With PBE0-D3(BJ) on r²SCAN+rVV10 geometries, we obtain for amorphous GeSe2 (over 5 cells of 102 atoms) (remark: a learned potential made the glass) a theoretical median gap at Γ with tail states of 2.36 eV.